amorphous InGaZnO4, O atom (bonded to 2 In and 2 Zn; 3.34 Å from the defect) at an O vacancy (charge +2; the missing O was bonded to 1 In, 1 Ga and 1 Zn; nearest metals In at 1.7 Å, Zn at 2.1 Å, Zn at 3.0 Å, Ga at 3.1 Å and Ga at 3.4 Å); HSE06 on r2SCAN geometries (remark: such values missed their lab check; a learned potential made the glass; includes a lasting rearrangement of the glass); nuclear quadrupole coupling constant C_Q of ¹⁷O 3.28 MHz